Computed values

We ran r²SCAN+D3(BJ)-ATM on orthorhombic Rb4HCl3 (space group Cmmm) (remark: doubtful) and found that its mean electron effective mass is 0.93 m_e. We ran r2SCAN on rhombohedral beryllium mercury magnesium sulfide BeHgMg2S4 (space group R3m) and found that its mean electron effective mass is 0.26 m_e. When Li3Sb (space group Immm) is calculated with r2SCAN (remark: doubtful), the mean electron effective mass is 0.35 m_e. We ran HSE06 on monoclinic rubidium lead hydride RbPbH2 (space group C2) and found that its mean electron effective mass is 0.36 m_e. We ran MS1 on Li2HOCl (space group P4mm) and found that its mean electron effective mass is 0.52 m_e. When AlSbSiS (space group P3m1) is calculated with rev-vdW-DF2 (remark: doubtful), the mean electron effective mass is 0.22 m_e. When orthorhombic ZrGeO4 (space group C222_1) is calculated with vdW-DF-cx, the mean electron effective mass is 0.55 m_e. We ran vdW-DF-cx on rhombohedral lead cadmium tin selenide Pb2CdSnSe4 (space group R3m) (remark: doubtful: the gap is so narrow that the bands may be inverted) and found that its mean electron effective mass is 0.13 m_e. We ran PBEsol on rhombohedral calcium lanthanum tantalum selenide Ca2LaTaSe6 (space group R-3) (remark: doubtful) and found that its mean electron effective mass is 0.41 m_e. We ran PBEsol+U on Mg4STe3 (space group P3m1) and found that its mean electron effective mass is 0.22 m_e. We ran TASK on rhombohedral lithium cadmium lead bromide Li2CdPbBr6 (space group R3) and found that its mean electron effective mass is 1.06 m_e. We ran HLE16 on monoclinic K2Ba2GaBO6 (space group Cm) and found that its mean electron effective mass is 0.95 m_e. We ran PBEsol on Cs3RbSe2 (space group P-4m2) and found that its mean electron effective mass is 0.32 m_e. When rhombohedral scandium indium nitride Sc3In2N5 (space group R-3m) is calculated with BLYP, the mean electron effective mass is 0.63 m_e. We ran LDA on Cs2TlInTe2 (space group Pm) (1 + 1 superlattice) and found that its mean electron effective mass is 0.68 m_e. We ran r2SCAN on tetragonal In5P2As3 (space group I-4m2) and found that its mean electron effective mass is 0.03 m_e. We ran rVV10 on monoclinic NiSnSeS2 (space group C2/m) and found that its mean electron effective mass is 0.37 m_e. We ran LDA on cubic sodium lithium titanium sulfide NaLi3TiS4 (space group P-43m) and found that its mean electron effective mass is 1.66 m_e. We ran LDA on trigonal zirconium tin platinum sulfide ZrSnPtS6 (space group P3m1) and found that its mean electron effective mass is 0.52 m_e. When tetragonal cesium thallium iodide Cs4TlI5 (space group I4) is calculated with PBEsol (remark: doubtful), the mean electron effective mass is 0.61 m_e. When tetragonal CdCN2 (space group I-4m2) is calculated with PBEsol, the mean electron effective mass is 0.73 m_e. We ran r²SCAN+D3(BJ) on monoclinic BaSrZnB2O6 (space group Cm) and found that its mean electron effective mass is 0.50 m_e. We ran PBEsol+D3(BJ) on tetragonal lithium gallium sulfide LiGaS2 (space group P-4m2) and found that its mean electron effective mass is 0.24 m_e. When rhombohedral cadmium mercury magnesium sulfide CdHgMg5S7 (space group R3m) is calculated with r2SCAN, the mean electron effective mass is 0.27 m_e. We ran LDA+U on tetragonal barium strontium molybdenum oxide BaSrMo2O8 (space group I-4m2) and found that its mean electron effective mass is 1.03 m_e. We ran LDA on monoclinic Ba2Bi2O2Te2S (space group C2/m) (remark: doubtful) and found that its mean electron effective mass is 0.25 m_e. We ran HSE06 on monoclinic Ca3AsF3 (space group P2_1/m) and found that its mean electron effective mass is 0.47 m_e. We ran r2SCAN on cubic lithium magnesium mercury phosphide LiMgHgP (space group F-43m) and found that its mean electron effective mass is 0.15 m_e. When rhombohedral cesium lanthanum telluride CsLaTe2 (space group R3m) is calculated with LDA, the mean electron effective mass is 0.66 m_e. We ran r2SCAN on trigonal SrAl2Ge2O8 (space group P-3) and found that its mean electron effective mass is 0.44 m_e. We ran r2SCAN on Ca2V2O7 (space group C2/m) (remark: doubtful) and found that its mean electron effective mass is 2.07 m_e. We ran MS2 on rhombohedral Pb3CdSTe3 (space group R3m) and found that its mean electron effective mass is 0.22 m_e.